| crystal | symmetry | case | functional | remark | result |
|---|---|---|---|---|---|
| NbVRu3Ge2 | No. 160 | 2/2 superlattice | GGA-PBEsol | - | average DOS within approximately ±0.4 eV of the Fermi level 0.268 states/eV per atom |
| YPtGe2 | No. 63 | - | OFR2 | doubtful: it includes the strain energy of another functional's geometry | formation energy -0.8 eV/atom |
| Fe2Ni5Pd5 | No. 47 | 1/1 superlattice | r²SCAN | - | magnetic moment per atom 1.0 Bohr magnetons per atom |
| Ru2Pt3 | No. 166 | - | GGA-PBEsol | - | cell volume per atom 14 Å3/atom |
| Rb2Al2AsP | P2/m | 1 + 1 superlattice | HSE | - | formation energy -0.5 eV/atom |
| AlTe | No. 225 | - | DFT-LDA | - | average DOS within approximately ±0.4 eV of the Fermi level 0.427 states/eV per atom |
| NaCuZrS3 | No. 63 | - | r²SCAN | doubtful | CBM effective mass 0.68 mₑ |
| ZrRu2Si2 | I4/mmm | - | GGA-PBEsol | - | bulk modulus K 203 GPa |